Q: What does MACE-MPA-0 (machine-learned potential) give for neutral antisite Cu on the Mo sublattice (Cu_{Mo}) (next to 12 Al) in Mo-Cu-Al compound Mo2CuAl9 in P312, #149 (36-atom simulation cell, with respect to the elemental phases)?
A: The energy of formation is 1.96 eV.

Task: estimate the GGA-PBEsol result for neutral antisite Ga on the Al sublattice (Ga_{Al}) (next to 2 As and 2 P) in GaAl4P2As3 in I-4m2, #119 (50-atom simulation cell, with respect to the elemental phases).
Answer: energy of formation 0.30 eV

Task: estimate the PET-MAD-S 1.6 (machine-learned potential) result for neutral antisite Al on the In sublattice (Al_{In}) (site 1 of 3) in In5AlAs6 (indium aluminum arsenide) in R3, #146 (24-atom simulation cell, with respect to the elemental phases).
Answer: energy of formation -0.41 eV

Q: What does r²SCAN give for a neutral vacant Sr site (Va_{Sr}) in SrAgO2 (strontium silver oxide) in P4/mmm, #123 (32-atom simulation cell, with respect to the elemental phases)?
A: The energy of formation is 7.42 eV.